Calculations on BaZrPb2O7 (Imma) with HSE06@PBE yield a theoretical band gap of 1.68 eV.

Calculations on α-manganese(II) sulfide (Fm-3m) (12 GPa) with DFT-PBE (remark: not the ground state) yield a theoretical band gap of 0.00 eV.

With PET-MAD-S 1.6 (machine-learned potential), we obtain for Sc3Ga2AlN6 (P3m1) a compression modulus of 162 GPa.

With DFT-r2SCAN, we obtain for CO2 (C2221) a theoretical direct gap Eg,dir of 7.878 eV.